Simulation summary

When tetragonal barium indium tungsten oxide (Ba$_2$InWO$_6$) (No. 139) is calculated with r2SCAN+U shifted to the HSE06 gap, the refractive index at 589 nm (across c) is 2.21 and the refractive index at 589 nm (along c) is 2.24.